* V_Ga close to the coherent Al$_{0.5}$Ga$_{0.5}$N/GaN(0001) heterointerface, Al$_{0.5}$Ga$_{0.5}$N strained to GaN, 3.5 Å inside Al$_{0.5}$Ga$_{0.5}$N, measured from interface 2 with the N-polar (000-1) face of GaN, bonded to 4 N: HSE06 (remark: one site in one model) net magnetic moment (spin only) in charge state -1 2 μ_B, minimum N–N distance across the vacancy (q = -1) 3.46 Å, largest Hirshfeld-projected spin on any one atom, an N atom, charge state -1 0.72 μ_B
* an Al vacancy near the interface of pseudomorphic Al0.25Ga0.75N on GaN(0001), 1.6 Å into the Al0.25Ga0.75N from interface 1, the Ga face, (0001), of GaN against Al0.25Ga0.75N, at a site bonded to 4 N: HSE06 (remark: one site in one model; a broken-symmetry spin state) net magnetic moment (spin only) in charge state +1 0.00 μ_B, minimum N–N distance across the vacancy (q = +1) 3.56 Å, largest Hirshfeld-projected spin on any one atom, an N atom, charge state +1 -0.76 μ_B
* extra hydrogen atom in an interstitial position near the boundary between Al$_2$O$_3$ (amorphous) and WSe$_2$ (monolayer), 0.4 Å into monolayer WSe$_2$ from interface 2, bonded to 1 O in charge state +1 and to 2 Al in charge state -1: HSE06+D3(BJ) (remark: one site in one model; its depth differs with its charge) net magnetic moment (spin only) in charge state +1 0.00 μ_B, shortest bond length of the H atom, to O, charge state +1 0.963 Å, IAO partial charge on H (charge state +1) 0.42 e
* H-decorated V_N near the interface between SiO$_2$ and the polar Al$_{0.25}$Ga$_{0.75}$N surfaces, depth 1.3 Å in Al$_{0.25}$Ga$_{0.75}$N from interface 1 between metal-polar (0001) Al$_{0.25}$Ga$_{0.75}$N and SiO$_2$: HSE06 (remark: one site in one model; the passivant doesn't stay bonded at the defect; the defect moves or rebonds away from this site; its depth differs with its charge) net magnetic moment (spin only) in charge state +4 0.00 μ_B, shortest bond length of the H atom, to O, charge state +4 0.980 Å, IAO partial charge on H (charge state +4) 0.42 e
* N on O's site with added F near the interface of amorphous Al2O3 on amorphous InGaZnO4, 6.5 Å into the amorphous InGaZnO4 from interface 1: HSE06 (remark: one site in one model; its depth differs with its charge) net magnetic moment (spin only) in charge state +6 0.00 μ_B
* an O vacancy near the interface of ZrO2/SiO2 on Si(001), 4.7 Å into the amorphous ZrO2 from interface 3, the second interface of SiO2 with ZrO2, at a site bonded to 3 Zr: HSE06 (remark: one site in one model) net magnetic moment (spin only) in charge state +1 1 μ_B, minimum Zr–Zr distance across the vacancy (q = +1) 3.77 Å, largest Hirshfeld-projected spin on any one atom, an Zr atom, charge state +1 0.39 μ_B
* O vacancy near the interface of nitrided SiO2 on 4H-SiC(11-20), site in the amorphous SiO$_2$ film, 5.3 Å off interface 1, CN = 2 (Si): HSE06 (remark: one site in one model) net magnetic moment (spin only) in charge state 0 0.00 μ_B, minimum Si–Si distance across the vacancy (q = 0) 2.47 Å
* Si vacancy defect near the (001) Si/Si$_4$O$_5$N$_2$ interface, 7.7 Å deep on the Si side of interface 1, 4 Si bonds at the site: HSE06 (remark: one site in one model) net magnetic moment (spin only) in charge state -2 0.00 μ_B, minimum Si–Si distance across the vacancy (q = -2) 2.61 Å
* one N atom on free-standing monolayer h-BN with a four-atom hole (one N and its three neighbours), atom at the site where it lands: RPBE-D3(0) on r2SCAN+rVV10 geometries (remark: bonds of the sheet break open) total magnetization 1 μ_B
* Ni on Si's site near the interface of pseudomorphic Si0.75Ge0.25 on Si(001), 2.1 Å inside the Si$_{0.75}$Ge$_{0.25}$ layer from interface no. 1, 4-fold Si coordination: HSE06 (remark: one site in one model) net magnetic moment (spin only) in charge state -1 1 μ_B, shortest bond length of the Ni atom, to Si, charge state -1 2.227 Å, IAO partial charge on Ni (charge state -1) 0.47 e, largest Hirshfeld-projected spin on any one atom, an Ni atom, charge state -1 0.56 μ_B
* interstitial F near the interface of amorphous HfO2 on amorphous InGaZn4O7, 4.6 Å into the amorphous HfO2 from interface 1, bonded to 2 Hf at charge +1, bonded to 3 Hf at charge -1: HSE06 (remark: one site in one model) net magnetic moment (spin only) in charge state -1 0.00 μ_B, shortest bond length of the F atom, to Hf, charge state -1 2.186 Å, IAO partial charge on F (charge state -1) -0.51 e
* interstitial oxygen close to the interface of m-HfO$_2$(001) with amorphous SiO$_2$, in monoclinic-phase HfO$_2$ at 0.1 Å from interface 1, the +2 state bonding to 1 O and the -2 state to 2 Si: HSE06 (remark: one site in one model; the defect moves or rebonds away from this site) net magnetic moment (spin only) in charge state 0 0.00 μ_B, shortest bond length of the O atom, to Si, charge state 0 1.606 Å, IAO partial charge on O (charge state 0) -0.94 e
* near-interface Si2O≡Si• center with added Cl in HfSiO$_4$/Si(001), in the silicon layer, 0.6 Å away from interface 2 with HfSiO$_4$, bottom (001) face: HSE06 (remark: one site in one model) net magnetic moment (spin only) in charge state 0 0.00 μ_B, shortest bond length of the Cl atom, to Si, charge state 0 2.081 Å, IAO partial charge on Cl (charge state 0) -0.28 e
* S on Si's site with added H near the interface of SiO2 on Si0.75Ge0.25(001) strained to Si, 3.9 Å into the Si0.75Ge0.25 from interface 1: HSE06 (remark: one site in one model) net magnetic moment (spin only) in charge state 0 1 μ_B, largest Hirshfeld-projected spin on any one atom, an Ge atom, charge state 0 0.43 μ_B
* vacant O site near the interface of orthorhombic-phase HfO$_2$(100) on amorphous Al$_2$O$_3$, site 0.8 Å inside orthorhombic HfO$_2$, counted from interface 1, coordinated to 1 Al and 2 Hf: HSE06 (remark: one site in one model) net magnetic moment (spin only) in charge state -1 1 μ_B, minimum Al-Hf distance across the vacancy (q = -1) 2.89 Å, largest Hirshfeld-projected spin on any one atom, an Hf atom, charge state -1 0.29 μ_B
* near-interface O vacancy in GeO$_2$/Ge(111), site in the amorphous GeO$_2$ film, 3.0 Å off interface 1, CN = 2 (Ge): HSE06 (remark: one site in one model) net magnetic moment (spin only) in charge state +1 1 μ_B, minimum Ge–Ge distance across the vacancy (q = +1) 5.36 Å, largest Hirshfeld-projected spin on any one atom, an Ge atom, charge state +1 0.50 μ_B
* V_O–H complex near the a-SiO$_2$/a-InGaZnO$_4$ interface, z = 3.1 Å into amorphous InGaZnO$_4$, with z = 0 at interface 2: HSE06 (remark: one site in one model) net magnetic moment (spin only) in charge state +1 0.00 μ_B, shortest bond length of the H atom, to Zn, charge state +1 1.789 Å, IAO partial charge on H (charge state +1) -0.30 e
* an N dangling bond (backed by two Si) with S in place of the N near the interface of Si2N2O on Si(001), 0.4 Å into the amorphous Si2N2O from interface 1: HSE06 (remark: one site in one model; its depth differs with its charge) net magnetic moment (spin only) in charge state +1 1 μ_B, shortest bond length of the S atom, to Si, charge state +1 2.025 Å, IAO partial charge on S (charge state +1) -0.25 e, largest Hirshfeld-projected spin on any one atom, an S atom, charge state +1 0.59 μ_B
* an extra Ta atom in amorphous Si2N2O, charge 0, mean over cells' lowest sites: r2SCAN (remark: a learned potential made the glass; the guest binds to a flaw of the glass in some cells) total magnetisation 1 μ_B
* interstitial O near the interface of Al2O3 on cation-terminated In0.5Ga0.5As(001), 0.8 Å into the In0.5Ga0.5As from interface 2, the lower cation-terminated (001) face of In0.5Ga0.5As against Al2O3, bonded to 1 As + 1 In at charge 0, bonded to 1 Ga + 2 In at charge -2: HSE06 (remark: one site in one model) net magnetic moment (spin only) in charge state -2 0.00 μ_B, shortest bond length of the O atom, to Ga, charge state -2 1.878 Å, IAO partial charge on O (charge state -2) -0.87 e
* Si vacancy defect near the (111) Si/SiO$_2$ interface, 4.0 Å deep on the Si side of interface 1, 4 Si bonds at the site: HSE06 (remark: one site in one model) net magnetic moment (spin only) in charge state 0 0.00 μ_B, minimum Si–Si distance across the vacancy (q = 0) 2.77 Å
* C_i near the Al$_2$O$_3$/4H-SiC(0001) interface, Al$_2$O$_3$/4H-SiC interface #1 (Si-face, (0001)), 1.1 Å on the amorphous Al$_2$O$_3$ side, neighbours 1 Al + 2 O for q = +2 and 3 Al + 1 O for q = -2: HSE06 (remark: one site in one model) net magnetic moment (spin only) in charge state 0 0.00 μ_B, shortest bond length of the C atom, to O, charge state 0 1.250 Å, IAO partial charge on C (charge state 0) -0.12 e
* Hf_Ga point defect close to the interface of amorphous Al$_2$O$_3$ on amorphous InGa$_3$Zn$_2$O$_8$, site in the amorphous InGa$_3$Zn$_2$O$_8$ film, 0.2 Å off interface 1, CN = 4 (O): HSE06 (remark: one site in one model) net magnetic moment (spin only) in charge state +1 0.00 μ_B, shortest bond length of the Hf atom, to O, charge state +1 1.942 Å, IAO partial charge on Hf (charge state +1) 1.60 e
* H_i close to the Si(001)–HfO$_2$ boundary, lower Si(001)/a-HfO$_2$ interface 2, 0.6 Å into the HfO$_2$, coordinated to 1 O at q = +1, to 1 Si at q = -1: HSE06 (remark: one site in one model) net magnetic moment (spin only) in charge state +1 0.00 μ_B, shortest bond length of the H atom, to O, charge state +1 0.977 Å, IAO partial charge on H (charge state +1) 0.41 e